DFT results

* IrRh2Ni5 in I4/mmm: r2SCAN electronic DOS in a window of about ±0.4 eV centered on the Fermi energy 1.208 states/eV per atom, spin polarisation of the electronic states near the Fermi level -42.62 %, highest spin moment of any atom 0.960 Bohr magnetons
* TiAg3 in Fm-3m: PBEsol average volume per atom 16.5 Å³/atom
* AgCu8In3 in P3m1, indium-site germanium (Ge_{In}) (next to 3 Ag, 12 Cu and 1 In), substitution level 1/9: HSE06 electronic DOS in a window of about ±0.4 eV centered on the Fermi energy 0.238 states/eV per atom
* NaLiBe2P2 in P-3m1, (11-20) face, film 7.3 angstroms in thickness: LDA ionisation energy 4.77 eV